First-principles data

Formula & Space group & System & Method & Remark & Result \\
\hline
vapor-phase ligand metathesis of GeCl₃CH₃ with Al(CH₃)₃ giving GeCl₂(CH₃)₂ and Al(CH₃)₂Cl & - & - & ωB97M-V//ωB97X-D3(BJ) & not checked against measurements & activation enthalpy at 298 K relative to the separated reactants on the singlet surface 50.9 kJ/mol \\
hexagonal La₂O₃ & #164 & complex formed by a nitrogen-on-oxygen substitution and a hydrogen interstitial defect, charge -1, spin 1/2, on the O site with 6 La at a mean 2.73 Å, about C3v symmetry, nucleus: La with 7 O at 2.30 to 2.78 Å, 4.6 Å from the atom with the most spin, mean of 3 alike & PBEsol on HSE06 geometries & this charge is never the stable one & net unpaired spin inside the atomic Voronoi polyhedron 0.008 electrons \\
gaseous WF5(NHMe) & - & name: pentafluoro(methylamido)tungsten & G0W0@ωB97X-D3(BJ)//ωB97X-D3(BJ) & not checked against measurements & negative of the energy of occupied level 13 relative to vacuum, counted from the highest, degenerate levels grouped 17.7 eV; negative of the energy of occupied level 14 relative to vacuum, counted from the highest, degenerate levels grouped 18.4 eV; negative of the energy of occupied level 15 relative to vacuum, counted from the highest, degenerate levels grouped 18.7 eV; negative of the energy of occupied level 16 relative to vacuum, counted from the highest, degenerate levels grouped 23.0 eV; negative of the energy of occupied level 17 relative to vacuum, counted from the highest, degenerate levels grouped 28.6 eV; negative of the energy of occupied level 18 relative to vacuum, counted from the highest, degenerate levels grouped 36.0 eV \\
rearranged form of bare monoclinic ZrO2(001), after replacing 5.6 O per nm² by S & - & reaction O(surface) + H2S(g) → S(surface) + H2O(g), periodic surface cell, 1.07 nm² in area & HSE06//r2SCAN+rVV10 & not checked against measurements; a rebuilt layer, which a real surface needn't reach & mean energy of reaction for building up this coverage from zero -0.02 eV; mean reaction energy between 2.8 nm⁻² and this coverage 0.16 eV \\
amorphous 10:1:1 indium-gallium-zinc oxide & - & O atom (bonded to 3 In and 1 Zn; 2.76 Å from the defect) at interstitial H (charge -1; as H on metal; nearest metals In at 1.7 Å, Zn at 2.2 Å, Ga at 3.0 Å, In at 3.1 Å and In at 3.5 Å) & r2SCAN & not checked against measurements; a learned potential made the glass; usually not the lowest form at this charge; includes a lasting rearrangement of the glass; without the cell's charged background, about 0.2 eV higher per unit of positive charge; with the core hole its sign may differ & O 1s binding energy shift without final-state effects, relative to the O average in the defect-free film 0.28 eV; ΔE_B(O 1s, initial state) with respect to the same site in the defect-free cell -0.06 eV \\
a free-standing (111) film of 5 cation layers cut from non-polar orthorhombic (Pbcn) HfO2 & - & indexed on a 4.9 × 5.7 × 5.2 Å cell, at -3% biaxial strain, bare & r2SCAN on r2SCAN+rVV10 geometries & not checked against measurements; it may have no barrier to the lower form; only metastable & specific surface energy (mean of both faces, relative to the equally strained crystal) 1.42 J/m^2; E_rel (ref. bulk m-phase, P21/c, at zero strain) 571.8 meV per cation; abs(E_vac(top face) − E_vac(bottom face)) 0.75 eV \\
borosilicate glass with four B for every 15 Si, containing one interstitial Ag atom & - & total charge +1, E_F halfway between the band edges, sample mean over cells with the metal at each cell's lowest-energy site & PBEsol on r2SCAN geometries & not checked against measurements; the glass is a bond-switching model & formation energy in the Ag-rich limit (bulk Ag reference) 2.24 eV; solution energy with a gas-phase Ag atom as reference -0.85 eV \\
diamond cubic Si & - & complex formed by a substitutional gold dopant and a substitutional tellurium dopant, charge +1, spin 1, about C3v symmetry, nucleus: Te with 3 Si at 2.57 Å and 1 Au at 2.74 Å, part of the defect, 2.74 Å from the atom with the most spin & r2SCAN on HSE06 geometries & the ground state is unsure; the isotropic part lacks core polarization; in a test radical the isotropic part was over 25% off the all-electron value & isotropic hyperfine constant a_iso of tellurium-125 38.7 MHz; anisotropic ¹²⁵Te hyperfine constant b (A∥ = a + 2b) 4.08 MHz \\
AlH(CH₃)₂* dissociation to Al(CH₃)₂* and H* on the Al/Ir-terminated IrAl(110) surface with 15.6 preadsorbed Ir atoms per nm² & - & slab area 1.02 × 10⁻¹⁴ cm² per cell & optB88-vdW//rev-vdW-DF2 & this method puts whole depositions too far uphill; a bond is so stretched that an adsorbate may be little more than its pieces; a pose with a barely broken bond is lower; an adsorbed state may be short-lived; it may split as it lands & ΔE_rxn (species adsorbed separately) -0.09 eV \\
first transition state in the aqueous cleavage of the Si-O bond of Si-OH at a corner of the cube Si8O12, whose other corners bear H (a cluster model of SiO2) by water (helped by H3PO4) & - & 3 further explicit waters, etchant at 1 mol/L, associative path; at this point: Si-O forms and 2 H transfers & B3LYP-D4/C-PCM & - & Si–O(leaving group) distance 1.751 angstrom; imaginary frequency (absolute value) 517 cm^-1; d(Si–O) of the forming bond 1.801 angstrom; angle between the incoming and leaving groups at the reaction center 84 degrees \\
initially unpassivated, dimerized germanium (100) in the buckled p(2×2) structure, after adsorbing 0.8 sulfur atoms per nm² & - & reaction 1/2 S2(g) → S(surface), periodic surface cell, 1.28 nm² in area & HSE06//r2SCAN+rVV10 & r2SCAN+rVV10 missed its lab check on metals & mean energy of reaction for building up this coverage from zero -1.49 eV \\
elementary step CH₃C(O)₂CHC(CH₃)O* + * → CH₃C(O)₂CHC(CH₂)O* + H* on Ir(100) & - & - & r2SCAN+rVV10//rev-vdW-DF2 & the same calculation in rev-vdW-DF2 missed its lab check & barrier height from the adsorbed reactant to the transition state 0.31 eV \\
NH-terminated TiN(111) (1 ML of NH on the sites of the next N layer) & - & surface N atom (bonded to H and 3 Ti, and to Ti of the adsorbate; donating an H bond to I; 0.1 Å above the adsorbate-free surface's top heavy atom; one of 2 alike) beside the adsorbed product of the step N-H* + TiI4 → N-TiI3* + HI, θ = 1.08 nm⁻² & r2SCAN+rVV10 & an idealized termination; the product may have lower forms & internuclear distance of the nitrogen-hydrogen bond 1.03 angstrom; shortest N–Ti bond length 2.08 angstrom; largest bond length d(N–Ti) 2.16 angstrom; length of the N-Ti bond to the adsorbed species 2.16 angstrom; d(H···I) of the donated H-bond 2.72 angstrom \\
reaction Ir(CO)2* → Ir(CO)* + CO* on Si-terminated IrSi(011) (axes b < a < c) precovered with 15.3 Si per nm² & - & slab area 1.57 × 10⁻¹⁴ cm² per cell & optB88-vdW//rev-vdW-DF2 & this method puts whole depositions too far uphill; the surface itself rearranges; the layer rearranges into a lower form than its reference; an adsorbed state may be short-lived; the layer is metastable & ΔE_rxn (species adsorbed separately) 0.14 eV \\
hydroxylated α-cristobalite SiO₂(101) (single silanols, 4.9 OH/nm²) & - & band of the skeletal bend at CH bonded to two C and Hf (mixed with the skeletal bend at Hf bonded to 11 C and O; the highest in wavenumber of 3 such; 2 modes per cell) at the reacting site after the step O-H* + Hf(MeCp)2Me(OMe) → O-Hf(MeCp)2Me* + MeOH, computational cell 1.6 nm² in area & r2SCAN+rVV10 & such values missed their lab check in r2SCAN+rVV10; the product may have lower forms & intensity-weighted average harmonic wavenumber 870 cm^-1; harmonic wavenumber after deuteration (H → D) 867 cm^-1 \\
near-interface V_O, amorphous SiO₂ on 1L MoS₂ & - & site in the amorphous SiO₂ film, 5.5 Å off interface 2, CN = 2 (Si) & HSE06+D3(BJ) & one site in one model; this method missed its lab check & Fermi contact coupling of 29Si at the atom carrying the most spin, charge state +1 -1186.5 MHz \\